Computed values

- Al(N(CH3)2)2(SiH3) + HN(CH3)2 product channel of the gas-phase Al(N(CH3)2)3 + SiH4 reaction: r2SCAN-D4//ωB97X-D3(BJ) (remark: not checked against measurements) ΔH_r(T = 298 K) 72.9 kJ mol⁻¹
- adlayer of Al(CH3) on the Al termination of Al3Ta(110), 1.4 nm² cell: r2SCAN+rVV10//rev-vdW-DF2 (remark: not checked against measurements; at best metastable in rev-vdW-DF2) average formation energy per adsorbate with respect to solid Al, CH4 gas and H2 gas, 12.9 adsorbates/nm² 0.91 eV
- glassy Ga2O3, defect-free, quenched sample 1: HSE06 ΔSCF on r2SCAN geometries (remark: such values missed their lab check; a learned potential made the glass) average O 1s − Ga 2p core-level binding energy difference minus that of crystalline β-Ga2O3 -0.10 eV
- amorphous SiO2 with a free OH surface concentration of 1.4 × 10¹⁴ cm⁻², one impact of a neutral 5 eV H atom, incident along the normal, aimed at a point 0.1 Å from the highest Si atom, on a line that passes 1.28 Å from O at the top and 1.96 Å from H 0.1 Å above the top, slab at 0 K, at the moment of the greatest force on the projectile: r2SCAN+rVV10 on r2SCAN geometries (remark: not checked against measurements; one trajectory, not a mean; a learned potential made the glass) potential energy change ΔE_pot from the resting slab and far-off projectile 4.38 eV
- decomposition of surface-bound SiClN(CH3)2 to surface-bound N(CH3)2 and SiCl on silicon-terminated NiSi2(111): rev-vdW-DF2 TS N···Si distance (bond cleavage) 2.74 Å, TS imaginary mode frequency with a frozen slab (absolute value) 90 cm⁻¹, q_Bader(ads) at the TS -0.65 e, ZPE correction to E_a,fwd -0.06 eV
- SiH2Cl2 adsorbed on Co/Si-terminated CoSi(100): detailed balance with unit sticking on r2SCAN+rVV10//rev-vdW-DF2 (remark: the same calculation in rev-vdW-DF2 missed its lab check on binding energies; some starts fell apart, so it may be short-lived; the slab's lower magnetic state isn't used) log10 k_des (s⁻¹) at 200 °C -2.5, log10 k_des (s⁻¹) at 300 °C 0.8, log10 k_des (s⁻¹) at 400 °C 3.1
- amorphous mixed oxide of indium, gallium and zinc in the atomic proportions 4:2:3, In atom (bonded to 6 O; 3.39 Å from the defect) at an O vacancy (charge +2; the missing O was bonded to 2 In and 2 Ga; nearest metals Ga at 2.3 Å, In at 2.3 Å, Ga at 2.6 Å, In at 2.6 Å and In at 3.4 Å): DFT (r2SCAN) (remark: such values missed their lab check, which had only other elements; a learned potential made the glass) ¹¹⁵In nuclear quadrupole coupling constant (C_Q) 231 MHz, η_Q 0.82
- tetragonal zirconium trialuminide (space group I4/mmm), D023 structure: r2SCAN + defect scattering theory (remark: not checked against measurements; this defect holds the excess only above a site fraction of about 1e-12 at 400 °C) residual resistivity per at.% of excess Zr, dilute limit, Zr antisites on the 4e Al site 27.7 μΩ-cm
- bare Ru(0001) slab, reaction [C4H9S]* + Ru(dmpd)2 → dmpd* + [C4H9S]Ru(dmpd) (Ru(dmpd)2 = bis(2,4-dimethylpentadienyl)ruthenium) at a full inhibitor layer of butanethiol (bound by BuSH → C4H9S* + ½ H2; 5.7 per nm²), less one molecule per cell,, 1.57 nm² cell, gas at 10 Pa: transition-state theory on r2SCAN+rVV10 (remark: not checked against measurements; from a constrained structure, not a true saddle; with estimated vibrations) log10 of the first-order pre-exponential factor for reaction of the adsorbed species in s⁻¹ at 250 °C 12.3, log10 of the first-order rate constant for reaction of the adsorbed species, in s⁻¹, at 250 °C -45.4
- a single Ru adatom on Co(10-10): transition-state theory on r2SCAN+rVV10 with RPBE's prefactor (remark: this method missed its lab check on barriers; only a scale, as the barrier is under 3 kT) single-path hopping rate in the most favourable direction at 250 °C 2.1e+11 s⁻¹, single-path hopping rate in the most favourable direction at 400 °C 3.7e+11 s⁻¹
- Si(100)-(2×1) slab fully F-capped at the dimers, one F per dimer atom, etch step (*Si)2(*SiF)SiF + F2(g) → (*Si)(*SiF)SiF2 + *SiF (F2 breaking the Si-Si back bond), 1.18 nm² cell: HSE06-D3(BJ)//r2SCAN+rVV10 (remark: not checked against measurements) ΔE_rxn (separated reactants → product) -6.89 eV
- amorphous mixed oxide of indium, gallium and zinc in the atomic proportions 1:1:4, O atom (bonded to 2 In and 1 Zn; to 3 In and 1 Zn without the defect; 3.18 Å from the defect) at an O vacancy holding two H (charge 0; as two H on metals; the missing O was bonded to 4 Zn; nearest metals Zn at 1.9 Å, Zn at 2.0 Å, Zn at 2.1 Å, Zn at 2.1 Å and Zn at 3.7 Å): HSE06 on r2SCAN geometries (remark: such values missed their lab check; a learned potential made the glass; includes a lasting rearrangement of the glass) ¹⁷O quadrupolar coupling constant C_Q 5.49 MHz